When NbTaZr4HfN7 (No. 8) is calculated with PET-MAD-S 1.6 (machine-learned potential), the arithmetic mean of the Voigt and Reuss shear moduli is 104.5 GPa, the VRH Young's modulus is 271.4 GPa, the highest Γ-point phonon frequency of the simulation cell is 519.9 cm⁻¹ and the E_mix (ref. HfZr4Nb2N7 and HfZr4Ta2N7, both C2/m) is -1.034 meV per atom.
When a two-dimensional structure of bismuth oxide bromide is calculated with r2SCAN meta-GGA, the lattice parameter a is 3.915 angstrom, the average nearest-neighbour interatomic distance is 2.614 angstrom, the out-of-plane distance between the outermost atoms is 5.699 angstrom and the mean interatomic distance between bismuth and its 4 nearest neighbouring atoms is 2.323 angstrom.